Calculated properties

Within HSE, interstitial H near the a-HfO2/a-Al2O3 interface (d = 4.6 Å from interface 2 into a-Al2O3, bonding: 1 O (q = +1), 2 Al (q = -1)) (remark: one site in one model; a metastable level; this method missed its lab check; includes rebonding) is found to have a charge transition level above the a-HfO2 VBM for 0 → +1, at the fixed geometry of the initial charge state of 0.61 eV, a Franck-Condon relaxation energy in charge state +1 after the vertical transition from 0 of 4.69 eV and a mass-weighted distortion ΔQ (+1/0) of 7.4 amu^½ Å.